tetragonal Cl2 Cu1 Hg2 P1 [I-42d, No. 122] was studied in HSE06, where its calculated bandgap equals 1.60 eV.
orthorhombic Ni1 O5 Ti2 [Cmcm, No. 63] was studied in HSE06, where its calculated bandgap equals 3.40 eV.
orthorhombic Na1 Pt1 Rh1 Si1 [Cmcm, No. 63] was studied in r2SCAN, where its calculated bandgap equals 0.00 eV.
Within G0W0 with spin-orbit coupling, orthorhombic As1 Fe1 P1 Si1 [Pnma, No. 62] is found to have a calculated bandgap of 0.56 eV.
DySbO3 [Pnma] was studied in HSE06 (remark: 4f levels left out), where its calculated bandgap equals 3.41 eV.
ScAsTe [P213] was studied in r2SCAN, where its calculated bandgap equals 1.41 eV.
Y3TaO7 [C2221] was studied in HSE06, where its calculated bandgap equals 5.22 eV.
gamma-Ca₂SiO₄ was studied in HSE06, where its calculated bandgap equals 5.94 eV.
Within HSE06, SnMo2O8 [P-3m1] is found to have a calculated bandgap of 5.31 eV.
Within r²SCAN+rVV10, tetragonal K1 Se2 [I4/mcm, No. 140] is found to have a calculated bandgap of 0.00 eV.
trigonal Hf2 N1 Sb2 [P-3m1, No. 164] was studied in r2SCAN, where its calculated bandgap equals 0.00 eV.
cubic Cd2 Ge1 S4 [Fd-3m, No. 227] was studied in HSE06 with spin-orbit coupling, where its calculated bandgap equals 0.64 eV.